Calculations on GaAlAsBi in R3m, No. 160 with DFT (PBEsol) yield a calculated band gap of 0.00 eV.

With r2SCAN meta-GGA, we obtain for ZrSc3In2Al2 in I4mm a volume of 20.7 Å³/atom.